DFT results

## MgCu₂As₂ (space group P3̄m1)
r2SCAN+rVV10 results
calculated bandgap energy: 0.00 eV

## BaMgO₂ (space group P3₁21)
r²SCAN results
cell volume per atom: 17.0 Å^3/atom